{"formula": "Li2BiAsSnS6", "sg": "P3", "xc": "SCAN", "calculated min. direct gap [eV]": 1.534}
{"formula": "In2PAs", "sg": "P-4m2", "xc": "DFT (PBEsol)", "mean atomic volume [Å3/atom]": 26.8}
{"formula": "Al2Te3 (aluminum telluride)", "sg": "R3", "xc": "DFT (PBEsol)", "remark": "doubtful", "⟨ε∞⟩": 8.912, "long-wavelength index of refraction (isotropic average)": 2.985}
{"formula": "Ir-Al compound IrAl2", "sg": "P4/mmm", "case": "uniaxial [110] strain of +1%", "xc": "revPBE", "N(E) within ~0.2 eV of EF [states/eV per atom]": 0.316, "average band velocity magnitude at EF [10⁵ m/s]": 8.572}
{"formula": "In2GaP2As", "sg": "Imm2", "xc": "DFT (PBEsol)", "remark": "without LO-TO splitting", "top zone-centre optical mode [1/cm]": 352}
{"formula": "WReS3Se", "case": "atomically thin sheet", "xc": "DFT-LDA", "N(E) within ~0.2 eV of EF [states/eV per atom]": 0.477}
{"formula": "rock-salt cadmium sulfide", "xc": "WC", "remark": "doubtful: it includes the strain energy of another functional's geometry", "total energy per atom referenced to the wurtzite (B4) structure [meV atom⁻¹]": 74.92}
{"formula": "W6PtAl", "sg": "Pm-3", "case": "+1.5% biaxial strain in the (001) plane, other dimensions held", "xc": "DFT (PBE)", "N(E) within ~0.2 eV of EF [states/eV per atom]": 0.450, "E_strain [meV atom⁻¹]": 14.54, "mean in-plane stress σ∥ (positive = tensile) [GPa]": 9.583}
{"formula": "PtSe2 (platinum diselenide)", "case": "atomically thin sheet, in-plane εxx = εyy = +3%", "xc": "DFT (PBEsol)", "conduction band minimum below the vacuum level [eV]": 4.51}
{"formula": "Na-Y-Zn-In compound NaY2Zn8In", "sg": "Pmm2", "case": "uniaxial [001] strain of +0.8%", "xc": "DFT (PBE)", "lattice parameter along the a axis [angstrom]": 4.480, "b-axis lattice constant [angstrom]": 6.666, "unit-cell edge length c [angstrom]": 7.834, "D_calc [g/cm³]": 5.952, "average nearest-neighbour interatomic distance [angstrom]": 2.745, "shortest Zn nearest-neighbour distance [angstrom]": 2.581}
{"formula": "cobalt hafnium zirconium silicide (Co4HfZrSi4)", "sg": "C2/m", "case": "(001) plane strained biaxially by -0.8%", "xc": "PBE+rVV10L", "N(E) within ~0.2 eV of EF [states/eV per atom]": 0.520}
{"formula": "Pt-Cd-Sn compound Pt3Cd3Sn2", "sg": "Pm", "case": "biaxially strained by -3% in the (001) plane, cell otherwise fixed", "xc": "DFT (PBEsol)", "N(E) within ~0.2 eV of EF [states/eV per atom]": 0.305, "mean in-plane stress σ∥ (positive = tensile) [GPa]": -10.01}
{"formula": "Sn2Ge3Pb3", "sg": "Pm", "xc": "DFT (PBE)", "⟨d⟩ from the Pb site to its 4 NNs [angstrom]": 2.831}
{"formula": "Hg-Ga compound HgGa3", "sg": "P63/mmc", "xc": "DFT (PBEsol)", "formation energy from the elements [eV atom⁻¹]": 0.04}
{"formula": "W2SiGe", "sg": "Pmmm", "xc": "PET-OMat-S (machine-learned potential)", "bulk modulus K [GPa]": 197}
{"formula": "scandium lead tin oxide (Sc2PbSnO6)", "sg": "Pmm2", "xc": "DFT (PBE)", "remark": "doubtful", "directional harmonic mean hole mass ⟨1/mh*⟩⁻¹ [m₀]": 0.792}